First-principles data

the first intermediate in the aqueous cleavage of the Si-P bond of SiF3-PH2 (a cluster model of phosphorus-doped silicon) by HF (3 further explicit waters, etchant at 1 mol/L, associative path; at this point: adduct) was studied in B3LYP-D4/C-PCM, where its silicon–phosphorus separation along the bond to the leaving group equals 2.259 Å.